Computed values

Calculations on Li solute at the Σ9(114)[11̄0] STGB in bcc Mo (substituting for Mo 3.4 Å from the boundary plane, one solute atom per 0.84 nm²) with r2SCAN meta-GGA (remark: this method missed its lab check) yield an E_seg vs. substitutional solute in bulk Mo (E_seg < 0: segregation favored) of 0.24 eV.